crystal & symmetry & functional & remark & energy of mixing ΔE$_{mix}$ (reference states: Sr$_2$CaAl$_7$ and Sr$_2$CdAl$_7$, both in space group P$\bar{4}$m2) [meV atom⁻¹] \\
\hline
tetragonal Sr$_4$CaCdAl$_{14}$ & I$\bar{4}$2m, #121 & TPSS & doubtful: it includes the strain energy of another functional's geometry & 11.24 \\